Y8CP6 (space group Fm-3m); a learned potential, quasi-harmonic to first order, on a structure that the potential relaxed and DFT didn't; MLIP-predicted c-axis CTE at room temperature 7.7 ppm/°C
tetragonal barium lanthanum zinc oxide (BaLa₂ZnO₅) (space group I4/mcm); a learned potential, quasi-harmonic to first order, on a structure that the potential relaxed and DFT didn't; MLIP-predicted c-axis CTE at room temperature 7.5 ppm/°C
cubic magnesium manganese nickel germanide (MgMnNi₄Ge₂) (space group Fd3̄m); a learned potential, quasi-harmonic to first order, on a structure that the potential relaxed and DFT didn't; MLIP-predicted c-axis CTE at room temperature 17.7 ppm/°C
cubic promethium palladium arsenide (Pm₃Pd₂₀As₆) (space group Fm3̄m); a learned potential, quasi-harmonic to first order, on a structure that the potential relaxed and DFT didn't; MLIP-predicted c-axis CTE at room temperature 12.9 ppm/°C
Sc3Al (space group P63/mmc); a learned potential, quasi-harmonic to first order, on a structure that the potential relaxed and DFT didn't; MLIP-predicted c-axis CTE at room temperature 11.1 ppm/°C